Computed values

| crystal | space group | case | method | net magnetic moment [μB per atom] |
|---|---|---|---|---|
| orthorhombic Pb2TiVSe6 | Pmm2, orthorhombic | - | GGA-PBE | 0.11 |
| tetragonal Rh2Cu | I4/mcm, tetragonal | (100) biaxial strain, ε = +1.5% | WC | 0.55 |